First-principles data

strontium scandium osmium oxide (Sr₂ScOsO₆) [I4/m, No. 87] was studied in PBE, where its average volume per atom equals 13 Å3/atom.
sodium nickel titanium oxide (Na₂NiTi₅O₁₂) [Pm, No. 6] was studied in r2SCAN+rVV10, where its bulk modulus B0 equals 79 GPa.
Within r2SCAN, uranium osmium boride (UOsB₄) [Cmmm, No. 65] is found to have a net magnetic moment μ of 0.0 μ_B/atom.
Within HSE06, cesium gold antimonide (Cs₃Au₃Sb₂) [R3̄m, No. 166] is found to have a calculated E_gap of 1.7 eV.